We ran DFT-r2SCAN on AcAsO (Cmcm, orthorhombic) and found that its 4p-projected electron count per As site in the occupied bands is 3.3, its occupied As 4p band center relative to the Fermi level is -2.69 eV, its 2p-projected electron count per O site in the occupied bands is 4.6 and its occupied O 2p band center relative to the Fermi level is -3.36 eV.

We ran DFT-r2SCAN on La3Ag2Ga4 (C2/m) and found that its DOS at E_F is 0.54 per eV per atom.

When Sc₆SbSe₅ (C2/m, monoclinic) is calculated with DFT-r2SCAN, the reflectance at 450 nm is 26 %, the reflectance at 550 nm is 18 %, the reflectance at 633 nm is 23 % and the reflectance at 650 nm is 29 %.

We ran DFT-r2SCAN on Y2PtSi3 (P6/mmm) and found that its calculated VBM–CBM gap is 0.0 eV.

When FrAmTe₄ (P4/nbm, tetragonal) is calculated with DFT-HSE06, the calculated VBM–CBM gap is 0.3 eV.

We ran DFT-r2SCAN on KNa3Np2S6 (C2/m) and found that its calculated VBM–CBM gap is 1.1 eV.

We ran DFT-r2SCAN on Cd₂ScPaO₆ (R3, rhombohedral) and found that its CBM effective mass is 0.54 m0.

When CaMoSbO₆ (C2/c, monoclinic) is calculated with r²SCAN+U, the second-order elastic constant C46 is 14.1 GPa.